| compound | symmetry | case | theory | remark | result |
|---|---|---|---|---|---|
| ZrTiSi | I4/mmm, no. 139 | - | optB88-vdW | - | density of electronic states g(E) within roughly 0.2 eV on either side of the Fermi level 0.957 states/eV per atom |
| Zr3Pb | P63/mmc | - | TASK | - | density of electronic states g(E) within roughly 0.2 eV on either side of the Fermi level 0.755 states/eV per atom |
| BaCu₂Al | P6₃/mmc, no. 194 | - | r2SCAN+D3(BJ)-ATM | - | density of electronic states g(E) within roughly 0.2 eV on either side of the Fermi level 0.506 states/eV per atom |
| AgSn₂ | P6₃/mmc, no. 194 | in the unit cell of AgIn₂ | DFT (PBEsol) | - | density of electronic states g(E) within roughly 0.2 eV on either side of the Fermi level 0.414 states/eV per atom; directionally averaged bare plasma frequency 8.002 eV; Drude ħω_p (ab-plane component) 8.152 eV; c-axis Drude plasma frequency 7.692 eV; ρ0λ averaged over transport directions 9.084 10⁻¹⁶ Ω m²; (ρλ)_ab 8.804 10⁻¹⁶ Ω m² |
| Sr₂ZnCd₃Ga₂Si₂ | C2, no. 5 | - | r2SCAN meta-GGA | - | density of electronic states g(E) within roughly 0.2 eV on either side of the Fermi level 0.229 states/eV per atom |
| B27 TiSi | - | +3.38% shear, axes [100] and [010] | MGGAC | - | density of electronic states g(E) within roughly 0.2 eV on either side of the Fermi level 0.264 states/eV per atom |
| Ta₂WRu₂ | I4mm, no. 107 | - | optB88-vdW | - | density of electronic states g(E) within roughly 0.2 eV on either side of the Fermi level 1.397 states/eV per atom |
| CoAl2 | Fm-3m | - | r2SCAN meta-GGA | - | density of electronic states g(E) within roughly 0.2 eV on either side of the Fermi level 0.606 states/eV per atom; mean magnitude of the group velocity on the Fermi surface 5.855 10⁵ m/s |
| WPt₂ | I4/mmm, no. 139 | - | HISS+SOC | - | density of electronic states g(E) within roughly 0.2 eV on either side of the Fermi level 0.252 states/eV per atom |
| W₂MnS₄Se₂ | P3m1, no. 156 | - | rVV10 | not the ground state | density of electronic states g(E) within roughly 0.2 eV on either side of the Fermi level 0.240 states/eV per atom; near-EF spin polarization 76.04 %; maximum local spin moment 1.221 μ_B |
| TiNi3In2 | P4/mmm | - | DFT-LDA | - | density of electronic states g(E) within roughly 0.2 eV on either side of the Fermi level 0.390 states/eV per atom |
| Ni₃Pd | I4/mmm, no. 139 | in the unit cell of Pt₃Pd | vdW-DF-C09 | - | density of electronic states g(E) within roughly 0.2 eV on either side of the Fermi level 2.216 states/eV per atom; mean magnitude of the group velocity on the Fermi surface 1.918 10⁵ m/s; near-EF spin polarization -83.79 %; maximum local spin moment 0.783 μ_B |
| Ta3Au | P4/mmm | - | LDA+SOC | - | density of electronic states g(E) within roughly 0.2 eV on either side of the Fermi level 0.926 states/eV per atom; mean magnitude of the group velocity on the Fermi surface 3.511 10⁵ m/s |
| Zr₃VCN | Imm2, no. 44 | in the unit cell of Ti₃VCN | r2SCAN meta-GGA | - | density of electronic states g(E) within roughly 0.2 eV on either side of the Fermi level 0.475 states/eV per atom |
| Sr₂AgSn₃ | Cm, no. 8 | - | r2SCAN meta-GGA | - | density of electronic states g(E) within roughly 0.2 eV on either side of the Fermi level 0.452 states/eV per atom; directionally averaged bare plasma frequency 3.068 eV; ρ0λ averaged over transport directions 25.95 10⁻¹⁶ Ω m² |
| GaSc₃SeTe₅ | Pm, no. 6 | - | rVV10 | - | density of electronic states g(E) within roughly 0.2 eV on either side of the Fermi level 0.147 states/eV per atom |
| TaVSi2Sb2 | P4mm | - | WC | - | density of electronic states g(E) within roughly 0.2 eV on either side of the Fermi level 0.258 states/eV per atom |
| MoCu₂Ag | P4/mmm, no. 123 | - | DFT-LDA | - | density of electronic states g(E) within roughly 0.2 eV on either side of the Fermi level 0.517 states/eV per atom; mean magnitude of the group velocity on the Fermi surface 5.202 10⁵ m/s |
| SrRuRhAs₂ | I4̄m2, no. 119 | - | DFT (PBEsol) | - | density of electronic states g(E) within roughly 0.2 eV on either side of the Fermi level 0.390 states/eV per atom; polycrystalline shear modulus in the Voigt-Reuss-Hill approximation 41.50 GPa; aggregate Young's modulus Y (VRH) 107.6 GPa; elastic tensor component C11 193.1 GPa; elastic tensor component C12 81.84 GPa; elastic tensor component C13 56.65 GPa |
| Cu₂ZnSnSe₃Te | Cm, no. 8 | biaxial ε∥ = +1.2%, (001) plane | DFT (PBEsol) | - | density of electronic states g(E) within roughly 0.2 eV on either side of the Fermi level 0.086 states/eV per atom; strain energy Es 1.412 meV atom⁻¹; mean in-plane normal stress in the tension-positive convention 0.770 GPa |
| Sr₂Au₂ZnSi₅ | Amm2, no. 38 | -0.5% [100] uniaxial strain | HSE06 hybrid DFT | - | density of electronic states g(E) within roughly 0.2 eV on either side of the Fermi level 0.323 states/eV per atom |
| CdNbAu2 | P4/mmm | - | BEEF-vdW | - | density of electronic states g(E) within roughly 0.2 eV on either side of the Fermi level 0.658 states/eV per atom; mean magnitude of the group velocity on the Fermi surface 5.555 10⁵ m/s; polycrystalline shear modulus in the Voigt-Reuss-Hill approximation 36.66 GPa; aggregate Young's modulus Y (VRH) 98.91 GPa; elastic tensor component C11 156.4 GPa; elastic tensor component C12 81.20 GPa |
| WMnNiAl | F-43m | +3% shear strain between [001] and [110] | HSE06 hybrid DFT | - | density of electronic states g(E) within roughly 0.2 eV on either side of the Fermi level 0.629 states/eV per atom; mean magnitude of the group velocity on the Fermi surface 4.170 10⁵ m/s; strain energy Es 5.062 meV atom⁻¹; shearing stress 4.262 GPa |
| Sc₂HfCu | P4/mmm, no. 123 | - | HSE06 hybrid DFT | - | density of electronic states g(E) within roughly 0.2 eV on either side of the Fermi level 0.897 states/eV per atom; mean magnitude of the group velocity on the Fermi surface 3.006 10⁵ m/s |